Calculated properties

Task: estimate the the learned potential PET-MAD (on structures that it relaxed and DFT didn't) result for orthorhombic SrZn2Si2O7 (Cmcm) (ion: H, by: interstitial).
Answer: MLIP-predicted Em(H_i) 0.31 eV

Task: estimate the the learned potential PET-MAD (on structures that it relaxed and DFT didn't) result for C15 LaMg2 (ion: H, by: interstitial).
Answer: MLIP-predicted Em(H_i) 0.18 eV and ML-potential 3D percolation barrier for interstitial H migration 0.18 eV

Q: What does the learned potential PET-MAD (on structures that it relaxed and DFT didn't) give for rhombohedral Sr3Sc2O6 (R-3c) (ion: H, by: interstitial)?
A: The MLIP-predicted Em(H_i) is 0.42 eV.

Task: estimate the the learned potential PET-OMat (on structures that it relaxed and DFT didn't) result for tetragonal CeTh2O6 (I4/mmm) (ion: H, by: interstitial).
Answer: MLIP-predicted Em(H_i) 0.29 eV

Q: What does the learned potential PET-MAD (on structures that it relaxed and DFT didn't) give for monoclinic Sr2Mg(BO3)2 (C2/m) (ion: H, by: interstitial)?
A: The MLIP-predicted Em(H_i) is 0.40 eV.